At the r2SCAN+U level, scheelite-type PuGeO4 shows a bulk modulus B_0 of 193 GPa. According to r2SCAN+rVV10, orthorhombic CdSe2 (space group Pnnm) has a bulk modulus B_0 of 59 GPa.